DFT results

B2PSb [P-4m2, no. 115] by HSE06 => calculated direct band gap 1.294 eV
CsKSb2SSe3 [P1, no. 1] by r²SCAN => min. optical phonon freq. at Γ (imag. as negative) 24.81 1/cm, average ε∞ 5.080, mean long-wavelength refractive index 2.254
BaYF5 [P4/mmm], -2.25% biaxial strain in the (001) plane by r²SCAN => min. optical phonon freq. at Γ (imag. as negative) 94.44 1/cm, average ε∞ 2.566, mean long-wavelength refractive index 1.602, birefringence (ne − no) -0.020
cesium gold bromide (Cs3Au2Br) [P4/mmm, no. 123] by PET-MAD-S 1.6 (machine-learned potential) => atomic volume 39.3 Å3/atom
Zn2Ge2P2SbAs [P1, no. 1] by CAM-B3LYP => atomic volume 22.7 Å3/atom
intermetallic ZrAuGa [F-43m, no. 216] by rMGGAC => effective mass of electrons 0.33 m_0
LaPt2AgSi2 [P-3m1] by MACE-MPA-0 (machine-learned potential) => formation energy from the elements -0.78 eV atom⁻¹
barium magnesium telluride (Ba4MgTe5) [I4/mmm, no. 139] by HSE06 (remark: without LO-TO splitting) => highest phonon wavenumber at q = 0 (without LO–TO splitting) 192 1/cm
In4AlSb2P3 [Cm] by PET-OMAD-S (machine-learned potential) => atomic volume 27.5 Å3/atom
ZnIn4P4S [R3m, no. 160] by PBEsol => atomic volume 24.3 Å3/atom
ZrTiSe2Te2 [P3m1], -0.5% uniaxial strain along [11-20] by rVV10 => average DOS within approximately ±0.2 eV of the Fermi level 0.364 states/eV per atom, energy relative to the unstrained structure 0.128 meV atom⁻¹, uniaxial stress (+ tensile, − compressive) -0.337 GPa
intermetallic Mg2Y2LuIn [P-3m1, no. 164], under biaxial strain of -0.75% in the (0001) plane by OFR2 => average DOS within approximately ±0.2 eV of the Fermi level 0.774 states/eV per atom, energy relative to the unstrained structure 0.997 meV atom⁻¹, mean in-plane stress σ∥ (positive = tensile) -1.155 GPa
Cd4ZnSTe4 [R3m], -1% biaxial strain in the (11-20) plane by HSE06 => calculated energy band gap 1.17 eV
tungsten chromium boride (WCrB2) [Amm2, no. 38] by r²SCAN (remark: without LO-TO splitting) => highest phonon wavenumber at q = 0 (without LO–TO splitting) 778 1/cm
Ti3TaNb2W3Al3 [Imm2, no. 44] by HSEsol+SOC => ΔE_mix vs. F-43m TiNbWAl and F-43m TiTaWAl -0.041 meV atom⁻¹
intermetallic RuCuAl2 [R3m, no. 160] by PBEsol => atomic volume 13.7 Å3/atom
HfZrRu2Sb2 [P-4m2], +1.2% uniaxial strain along [110] by r²SCAN => min. optical phonon freq. at Γ (imag. as negative) 86.33 1/cm
In4NAs2Bi [R3m, no. 160] by LDA => average DOS within approximately ±0.2 eV of the Fermi level 0.166 states/eV per atom
Ba2CdSe2F2 [P-4m2] by PBEsol => calculated direct band gap 1.894 eV
K3Rh3Te5Se [Cm, no. 8] by HSE06 => Se–neighbour distance averaged over the 3 closest atoms 2.596 Å, Te–neighbour distance averaged over the 3 closest atoms 2.672 Å
magnesium lead tin selenide (Mg2PbSnSe4) [Pmm2, no. 25] by SCAN+rVV10 => effective mass of electrons 0.20 m_0
cobalt barium iodide (CoBa2I6) [C2/m, no. 12] by LDA => net spin moment 0.33 Bohr magnetons per atom
CdSnAs2 [P-4m2] by r²SCAN (remark: without LO-TO splitting) => highest phonon wavenumber at q = 0 (without LO–TO splitting) 225 1/cm
zinc gallium aluminum sulfide (Zn3GaAlS6) [R3m, no. 160] by PBEsol => incompressibility 71 GPa